DFT results

When MnZn4Te5 in I-4, tetragonal is calculated with r2SCAN+rVV10, the bulk modulus is 50 GPa.
When Cu2TiZr2Hf in P4mm, tetragonal is calculated with r2SCAN meta-GGA, the bulk modulus is 121 GPa.
When Al3FeSc3Ge2 in P-62m, hexagonal is calculated with r2SCAN meta-GGA, the bulk modulus is 103 GPa.
We ran r2SCAN meta-GGA on Ru2MgCaGe2 in P4mm, tetragonal and found that its bulk modulus is 82 GPa.
We ran r2SCAN meta-GGA on ZnMn7N2 in P4/mmm, tetragonal and found that its bulk modulus is 135 GPa.
When BiRuMg in P4/nmm, tetragonal is calculated with r2SCAN meta-GGA, the bulk modulus is 79 GPa.
When CuNbZr in P4/nmm, tetragonal is calculated with r2SCAN meta-GGA, the bulk modulus is 136 GPa.
We ran r2SCAN meta-GGA on TiCu6Zn in C2/m and found that its bulk modulus is 153 GPa.
When Al4PdTi3 in P4/mmm, tetragonal is calculated with r2SCAN meta-GGA, the bulk modulus is 130 GPa.
We ran r2SCAN+rVV10 on C12H10Cl3N2Sb in P-1, triclinic and found that its bulk modulus is 18 GPa.
When CdNi in Fd-3m, cubic is calculated with r2SCAN meta-GGA, the bulk modulus is 106 GPa.
When Ga5Ir4Ni in P4/mmm, tetragonal is calculated with r2SCAN meta-GGA, the bulk modulus is 229 GPa.
When Pd6Ba2AsP in R-3m, rhombohedral is calculated with r2SCAN meta-GGA, the bulk modulus is 96 GPa.
We ran r2SCAN+rVV10 on Al2BiTe4 in P4/nnc, tetragonal and found that its bulk modulus is 22 GPa.
We ran r2SCAN+rVV10 on C18H12CrF6 in P-1 and found that its bulk modulus is 12 GPa.
When MnHfAs2O8 in I-4m2, tetragonal is calculated with r2SCAN+U, the bulk modulus is 166 GPa.